Q: What does r2SCAN give for IrCo2Cu2Al (Imm2)?
A: The spin polarization near the Fermi level is -53.23 % and the maximum local spin moment is 1.928 Bohr magnetons.

Task: estimate the rev-vdW-DF2 result for Cr2S2ClI (Pmm2).
Answer: maximum local spin moment 2.922 Bohr magnetons